{"compound": "CaCuP", "space_group": "P63/mmc", "method": "DFT (r2SCAN)", "remark": "doubtful: the average over energy may be far from the value at the Fermi level itself, and can even change the other way", "density of states N(E) averaged over approximately EF ± 0.4 eV [states/eV per atom]": 0.168}
{"compound": "PbF₂(111) slab", "space_group": "Fm-3m", "system": "3.5 Å thick film", "method": "DFT (LDA)", "IP [eV]": 7.25}